Crystal	Symmetry	Theory	Formation energy [eV per atom]
Al1 B2 Mn6	I4/mcm	r²SCAN	-0.1
Ag2SrO2	I41/amd	GGA-PBE	-1.1
Cs2AuSb	Cmcm	HSE	-0.6
RbFeCl4 (rubidium tetrachloroferrate(III))	I-42m	r2SCAN+U	-1.5